At the HSE06 on r2SCAN geometries level, a Zn atom (bonded to 4 O; 3.95 Å from the defect) at an O vacancy (charge 0; the missing O was bonded to 1 In, 1 Ga and 1 Zn; nearest metals Ga at 1.6 Å, Zn at 1.6 Å, In at 2.0 Å, In at 3.5 Å and Ga at 3.6 Å) in amorphous In-Ga-Zn oxide (In:Ga:Zn = 2:1:2) (remark: such values missed their lab check; a learned potential made the glass) shows a ⁶⁷Zn NMR quadrupolar coupling parameter C_Q of 31.0 MHz.

According to DFT (PBEsol), the band of the O-H stretch of hydrogen-bonded OH bonded to Si (the 3rd highest in wavenumber of 3 such; one mode per cell) at the reacting site before the step O-H* + HfCl4 → O-HfCl3* + HCl on amorphous SiO₂ with a surface OH density of 4.1 nm⁻² (1.5 nm² supercell) (remark: not checked against measurements; one small patch, and a learned potential made the glass) has a per-cell infrared absorption intensity for light polarized normal to the surface of 22 km/mol.

At the r2SCAN+rVV10 level, the reaction Si-C + H2O → Si-OH + H-C of one molecule with one Si-C bond in bridged organosilica glass (SiCOH) with 25% CH₂ and 75% O bridges (simulated as Si₃₂C₁₆O₄₈H₃₂) (one representative 1.86 Å Si–C bond, first shell of attacked Si: 3 O + 1 C, of leaving C: 2 H + 2 Si at 106°, 109° and 117° from the bond, values for the reacted structure) (remark: the glass is a bond-switching model) shows a net atomic charge on the attacked Si (Bader) of 3.26 e, an atoms-in-molecules (AIM) net charge of the leaving carbon of -0.68 e, a Bader charge on the O atom of the molecule of -1.45 e and an AIM charge on the hydrogen atom being transferred of 0.06 e.

According to DFT (r2SCAN), an O vacancy near the interface of amorphous Al2O3 on amorphous SiO2 (3.7 Å into the amorphous Al2O3 from interface 1, at a site bonded to 3 Al, Fermi level at the VBM of amorphous Al2O3, against O2 molecules) (remark: one site in one model; not checked against measurements) has a ΔH_f (q = +1) of 4.72 eV and a ΔH_f (q = 0) of 6.49 eV.

At the LAK on r2SCAN geometries level, a hydroxyl's O at interstitial H (charge +1) in amorphous In-Ga-Zn-O (In:Ga:Zn = 5:1:3) (remark: such values missed their lab check; a learned potential made the glass; some sites aren't minima in HSE06; some sites include a lasting rearrangement of the glass) shows a mean magnitude of the ¹⁷O quadrupolar coupling constant C_Q over 16 sites of 5.35 MHz, a minimum magnitude of the ¹⁷O quadrupolar coupling constant C_Q over 16 sites of 4.11 MHz, a 16-site maximum of the magnitude of C_Q = eQV_zz/h for O-17 of 7.52 MHz, a 1σ variation over 16 sites in the unsigned ¹⁷O NMR quadrupolar coupling C_Q of 1.11 MHz, a mean abs(C_Q) of ¹⁷O bonded to 2 In and 1 Zn (6 sites) of 5.56 MHz and a size of the quadrupole coupling C_Q of ¹⁷O (mean over the 5 sites where it's bonded to 3 In) of 5.17 MHz.

At the DFT (r2SCAN) level, S diffusion along the Σ5 (210)[001] symmetric tilt grain boundary in fcc Ag (remark: this method missed its lab check; may depend on the cell's width) shows a Q along [001] (formation + migration) of 0.64 eV, a change in diffusion activation energy from bulk to boundary (direction of lowest activation energy) of -0.59 eV and a difference between grain-boundary and bulk activation energies plus segregation energy (lowest-barrier direction) of -1.16 eV.

At the DFT (PBEsol) level, a random distribution of vanadium vacancies in VSi₂ in #180 (defect-to-lattice-site ratio 3.2:100, corresponding to 10% of the vanadium positions) shows a d_min(V–V) of 3.04 Å, a minimum interatomic distance r_min for V-Si pairs of 2.45 Å and a d_min(Si–Si) of 2.40 Å.

At the RPBE//rev-vdW-DF2 level, CH₃N(C)CH₂CNC(ads) → CH₃N(C)CH₂C(ads) + CN(ads) on Ni(111) shows a barrier height from the adsorbed reactant to the transition state of 0.45 eV.

At the transition-state theory on r2SCAN+rVV10 level, the reaction Si-H* + Ru(tmm)(CO)3 → Si-Ru(CO)3(tmm·H)* (Ru(tmm)(CO)3 = tricarbonyl(trimethylenemethane)ruthenium) on H-terminated Si₀.₅Ge₀.₅(100)-(2×1) (one H per dimer atom) (1.22 nm² supercell, gas pressure 10 Pa) (remark: this method missed its lab check on sticking probabilities; from a constrained structure, not a true saddle; one random arrangement of the alloy; with estimated vibrations) shows a base-10 logarithm of the Arrhenius A factor for reaction from the adsorbed precursor state in s⁻¹ at 250 °C of 12.2 and a log10 of the first-order rate constant for reaction of the adsorbed species, in s⁻¹, at 250 °C of -4.6.

According to r2SCAN+rVV10, wurtzite Al0.67Sc0.33N with Ga on 16.7% of the cation sites ((0001) film at -3% biaxial strain, one quasi-random Al24Sc16Ga8N48 cell) has a CN_eff(Al) of 4.0, an average bond length of Al of 1.884 Å, a CN_eff(Sc) of 4.0, an average bond length of Sc of 2.050 Å, a CN_eff(Ga) of 4.0 and an average bond length of Ga of 1.942 Å.

According to DFT (PBEsol), monoclinic (P21/c) Hf0.5Zr0.5O2 with In on 12.5% of the cation sites and compensating vacancies on 3.12% of the O sites (stress-free, one quasi-random Hf14Zr14In4O62 cell) (remark: not checked against measurements) has a shortest edge length of the pseudo-cubic unit cell of 5.147 Å, a b_pc (a_pc ≤ b_pc ≤ c_pc) of 5.182 Å and a max(a_pc, b_pc, c_pc) of 5.308 Å.

According to RPBE on rescaled r2SCAN geometries, a free-standing 1.18 nm thick (111) film of Al3Sc in Pm-3m (5 atomic layers, with 3.5 F atoms/nm² adsorbed in an ordered layer on the top face, 300 K, current along [1-21]) (remark: not checked against measurements) has a ballistic conductance per width G/W at -0.2 eV relative to the Fermi level of 5.41 G₀/nm, a ballistic conductance per width G/W at -0.1 eV relative to the Fermi level of 4.22 G₀/nm, a ballistic conductance per width G/W at +0.1 eV relative to the Fermi level of 4.61 G₀/nm and a ballistic conductance per width G/W at +0.2 eV relative to the Fermi level of 4.88 G₀/nm.

According to optB88-vdW//rev-vdW-DF2, the reaction CHCHCCH* → CHCHC* + CH* on Al-terminated θ-CuAl2(001) (remark: not checked against measurements) has a reaction energy with each species adsorbed separately of -0.50 eV.

At the HISS level, an O vacancy with added N near the interface of amorphous HfO2 on amorphous In2O3 (5.4 Å into the amorphous HfO2 from interface 1) (remark: one site in one model; a nearby site is lower; a lower state of another sort isn't counted; a lower structure may be missing; not checked against measurements) shows an energy released on binding a free N atom, with the Fermi level at the conduction-band minimum of amorphous In₂O₃ of 4.98 eV.

At the HSE06 on r2SCAN geometries level, an O atom (bonded to 3 Ga at 1.80 to 1.99 Å) in a-InGaO (In:Ga = 1:1) (melt-quench model no. 1, without defects) (remark: such values missed their lab check; a learned potential made the glass) shows an oxygen-17 quadrupolar coupling C_Q of 5.38 MHz.

According to ωB97M-V//ωB97X-D3(BJ), the gas-phase dissociative ionization e⁻ + FeCpMe(CO) → FeMe(CO) + Cp⁺ + 2 e⁻ (remark: not checked against measurements) has a thermochemical threshold at 0 K of 11.32 eV.

At the scalar-relativistic LDA level, a free pair of neutral arsenic and krypton atoms (lowest state found, E(AB) − E(A) − E(B)) (remark: not checked against measurements) shows an interatomic potential at 3.5 Å of -0.054 eV and an interatomic potential at 3.75 Å of -0.054 eV.

At the DFT (LDA) level, monoclinic ZrO₂, space group P21/c, doped with samarium (12.5% of cation sites) and containing 3.12% compensating oxygen vacancies (fully relaxed Zr₂₈Sm₄O₆₂ supercell, one special quasi-random structure) (remark: not checked against measurements) shows a ⟨ε_∞⟩ of 5.15.

According to harmonic transition-state theory on optB88-vdW//rev-vdW-DF2, the reaction CF2C(O)O* → CFC(O)O* + F* on Cu(111) (remark: the same calculation in rev-vdW-DF2 missed its lab check on barriers) has a base-10 logarithm of the forward reaction rate constant in s⁻¹ at 200 °C of 6.6, a base-10 logarithm of the forward reaction rate constant in s⁻¹ at 300 °C of 7.8, a base-10 logarithm of the forward reaction rate constant in s⁻¹ at 400 °C of 8.7 and a log10 of the reverse reaction rate per site in s⁻¹ at unit coverages and 300 °C of 7.8.

At the optB88-vdW//rev-vdW-DF2 level, the reaction cyclo[C(CH2CH3)CH2CH2CHCH]* → EtCpH* + H* on Ni-terminated δ-Ni2Si(100) (axes b < a < c) (EtCpH: 1-ethylcyclopentadiene) (remark: not checked against measurements) shows a reaction energy with each species adsorbed separately of -0.21 eV.

At the CCSD(T)//ωB97X-D3(BJ) level, gas-phase dissociative attachment (e + BCl(AsH₃) → Cl + B(AsH₃)⁻, anion made up of weakly associated fragments) (remark: not checked against measurements; the neutral has a lower form) shows a thermochemical threshold at 0 K of 4.23 eV.

At the hybrid DFT (HSE06) level, Si(Ta) in B-Ta₂O₅ (remark: the host's gap is unsure; not checked against measurements) shows a (+3/-1) charge transition level above the VBM of 1.66 eV and a (+3/-1) charge transition level below the CBM of 3.10 eV.

According to rev-vdW-DF2, Ta(CH₃O)(NH₃) adsorbed on the nitrogen-terminated (101̄1) face of epsilon-phase TaN has a net adsorbate charge (Bader partitioning of the electron density) of 1.00 e, a Δφ on adsorption at 1.12 nm² per adsorbate of -1.02 eV and a top harmonic vibrational frequency of the adsorbed species of 3396 cm-1.

According to r2SCAN+rVV10, a substrate-free HfO₂ film 8 cation layers thick, cut parallel to the (010) plane of the antipolar Pbca crystal (orientation given in the axes of a 10.0 × 5.2 × 5.0 Å cell, both faces clean) (remark: not checked against measurements; rough) has an energy of an S = 1 state with respect to the S = 0 state of 4.5 eV.

According to transition-state theory on optB88-vdW//r2SCAN+rVV10 (no better than guessing on published processes), the initial uptake of tricarbonyl(trimethylenemethane)ruthenium with no inhibitor on bare Ru(0001) versus amorphous Si3N4 with 4.3 F and 4.3 NH per nm² (precursor partial pressure 10 Pa) (remark: r2SCAN+rVV10 missed its lab check on sticking probabilities; first steps on ideal surfaces, not a film's selectivity; one patch of a glass that a learned potential made; the limits are for a further step that takes 1 s or no time; the slab has a lower form; this approach missed its lab check on selectivity; uptake on Ru(0001) may be too high; uptake on fluorinated Si3N4 may be too low) has a lower limit of log10 of the uptake rate on Ru(0001) over that on fluorinated Si3N4 (250 °C) of 10.9, a lower limit of log10 of the uptake rate on Ru(0001) over that on fluorinated Si3N4 (350 °C) of 9.9, a upper limit of log10 of the uptake rate on Ru(0001) over that on fluorinated Si3N4 (250 °C) of 13.4 and a upper limit of log10 of the uptake rate on Ru(0001) over that on fluorinated Si3N4 (350 °C) of 12.7.

At the transition-state theory on HSE06-D3(BJ)//r2SCAN+rVV10 level, the reaction CoCp(CO)2 → C7H4CoO2* + H* (by C-H scission; CoCp(CO)2 = dicarbonyl(cyclopentadienyl)cobalt) on Cu₂O(100) surface bearing 5.6 bridging OH groups per nm², representing the native oxide of copper (1.43 nm² supercell, gas pressure 10 Pa) (remark: r2SCAN+rVV10 missed its lab check on sticking probabilities; with estimated vibrations) shows an Arrhenius activation energy of the reaction from the adsorbed state at 250 °C of 1.26 eV, a log10 of the first-order rate constant for reaction of the adsorbed species, in s⁻¹, at 250 °C of 0.3, a decadic logarithm of the reverse reaction rate constant, k in s⁻¹, at 250 °C of -1.2 and a log10(forward TOF / s⁻¹) at 250 °C, without the back reaction of -5.5.

According to r2SCAN-D4//ωB97X-D3(BJ), the gas-phase ion-pair formation e⁻ + tBuF → tBu⁺ + F⁻ + e⁻ (parent molecule: tert-butyl fluoride) (remark: not checked against measurements) has a thermochemical threshold at 0 K of 8.24 eV.

At the DFT (r2SCAN) level, an In atom (bonded to 5 O; 2.85 Å from the defect) at an O vacancy holding two H (charge +2; as one H on metal and a hydroxyl; the missing O was bonded to 2 In, 1 Ga and 1 Zn; nearest metals In at 2.1 Å, Zn at 2.2 Å, In at 2.2 Å, Ga at 2.4 Å and Ga at 3.7 Å) in amorphous In-Ga-Zn-O (In:Ga:Zn = 10:1:1) (remark: such values missed their lab check, which had only other elements; a learned potential made the glass) shows a ¹¹⁵In nuclear quadrupole coupling constant (C_Q) of -217 MHz and an EFG asymmetry parameter η of 0.64.

At the rev-vdW-DF2//r2SCAN+rVV10 level, the reaction HfCp(NMe2)3 → C11H22HfN3* + H* (by C-H scission; HfCp(NMe2)3 = (cyclopentadienyl)tris(dimethylamido)hafnium) at a full inhibitor layer of C6H6 (bound by C6H6 → C6H5* + ½ H2; 2.7 per nm²) on W (110), bare (1.48 nm² surface unit cell) (remark: not checked against measurements; a product has no bond to the surface, and might desorb) shows a reaction energy with the products still adsorbed, referenced to the separated reactants of 0.28 eV.

According to DFT (PBEsol), monoclinic (P21/c) ZrO₂ with Si on 6.25% of cation sites, the dopants filling adjacent cation planes in turn, normal to the polar phase's b axis (Zr₃₀Si₂O₆₄ periodic cell, no epitaxial constraint, relaxed lattice) (remark: not checked against measurements) has a ⟨ε_∞⟩ of 5.19.

According to DFT (LDA), Zn and Zr co-doped wurtzite AlN (16.7% and 16.7% of cation sites, respectively) (fully relaxed Al₃₂Zn₈Zr₈N₄₈ supercell, one special quasi-random structure) (remark: the same calculation in r2SCAN+rVV10 missed its lab check) has a kt² of 14.2 %.

At the optB88-vdW//rev-vdW-DF2 level, the reaction cyclo[C(CH3)CH2CH2CHCH]* → MeCpH* + H* on Ir(111) (MeCpH: 1-methylcyclopentadiene) (remark: not checked against measurements) shows a reaction energy with each species adsorbed separately of -0.48 eV.